When Sn-doped Si3Ge (P-4m2, 1.5×10²¹ cm⁻³, 4.17% of Si sites substituted) (ordered alloy, periodic array of neutral dopants, site beside 2 Si and 2 Ge, at the undoped r2SCAN lattice, site symmetry mm2) is calculated with DFT-r2SCAN (remark: not checked against measurements; another form is close in energy, and other methods may prefer it), the lattice strain along c if the cell were freed is 0.615 %, the lattice strain perpendicular to c if the cell were freed is 0.613 %, the linear lattice strain per dopant density is 4.07 Å³ and the calculated change in the band gap from the dopants' lattice strain alone is 0.041 eV. We ran DFT-r2SCAN on P63mc 4H-SiC with 6.25% In occupancy of the C sublattice (3.0×10²¹ cm⁻³) (periodic array of neutral dopants, site beside 4 Si (hexagonal), at the undoped r2SCAN lattice, site symmetry 3m) (remark: not checked against measurements; another form is close in energy, and other methods may prefer it) and found that its lattice strain along c if the cell were freed is 3.541 %, its lattice strain perpendicular to c if the cell were freed is 1.492 %, its linear lattice strain per dopant density is 7.19 Å³ and its calculated change in the band gap from the dopants' lattice strain alone is -0.100 eV. When 4H-SiC (P63mc) with Sn on 0.781% of the C sites (3.8×10²⁰ cm⁻³) (periodic array of neutral dopants, site beside 4 Si (hexagonal), at the undoped r2SCAN lattice, site symmetry 3m) is calculated with DFT-r2SCAN (remark: not checked against measurements; another form is close in energy, and other methods may prefer it), the lattice strain along c if the cell were freed is 0.314 %, the lattice strain perpendicular to c if the cell were freed is 0.296 %, the linear lattice strain per dopant density is 7.98 Å³ and the calculated change in the band gap from the dopants' lattice strain alone is 0.000 eV.